Task: estimate the hybrid DFT (HSE06) result for interstitial H near the a-HfO₂/a-In₂O₃ interface (z = 1.7 Å into a-In₂O₃ (z = 0 at interface 2), nearest bonded atoms 1 O at q = +1 and 2 In at q = -1) (remark: one site in one model; one charge is only metastable; this method missed its lab check).
Answer: thermodynamic transition level ε(+1/-1) relative to the valence band maximum of amorphous In₂O₃ 3.88 eV, depth of the (+1/-1) defect level below the conduction band edge of amorphous In₂O₃ -1.84 eV, thermodynamic transition level ε(+1/-1) relative to the valence band maximum of amorphous HfO₂ 3.91 eV and depth of the (+1/-1) defect level below the conduction band edge of amorphous HfO₂ 1.65 eV